A 2D form of In5GaSe3S3 in Cm, No. 8 (layer count 2) was studied in rev-vdW-DF2, where its mean electron mass equals 0.18 electron masses. The (010) surface of Sc7Co2Se2 in Imm2 (20.7 Å film) was studied in HSE06 (remark: doubtful: it includes the strain energy of another functional's geometry), where its surface energy equals 1.84 J/m². Within r2SCAN, La2Cu2AlGa5 in Amm2, No. 38 is found to have a density of states within about 0.4 eV of the Fermi level of 0.319 states/eV per atom, a shear modulus (Hill average) of 51.58 GPa, a Young's modulus (Hill average) of 128.8 GPa, an energy of mixing from LaCuGa3 and LaCuAl3 in the I4mm structure of 14.49 meV/atom, a Poisson's ratio (Hill average) of 0.248 and a longitudinal speed of sound in a polycrystal of 4.772 km/s. Within MACE-MPA-0 (machine-learned potential), S incorporated on the Te sublattice in h-GaTe (substituted fraction x = 1/16) (remark: doubtful: it includes the strain energy of another functional's geometry) is found to have a substitution energy of -0.35 eV.